First-principles data

compound & space group & theory & result \\
\hline
NaBaNdGe3O9 & P212121 & r2SCAN meta-GGA & electron mass (along b) 0.44 m_e; electron mass (along a) 0.45 m_e; electron mass (along c) 0.48 m_e \\
La5AuZn4 & P4/mmm & r2SCAN meta-GGA & electrons per atom (filled shells, Zn 3d) 9.9; band centre from the Fermi level (filled shells, Zn 3d) -7.17 eV \\